Formula & Symmetry & Method & Bulk modulus B$_{0}$ [GPa] \\
\hline
ZnIn$_{3}$AsS$_{4}$ & P1 & PET-OMAD-S (machine-learned potential) & 28 \\